First-principles data

We ran r2SCAN meta-GGA on ZrFeGe2 (Pbam, orthorhombic) and found that its energy cost of the most favourable interchange of two atoms of different species is 2.11 eV.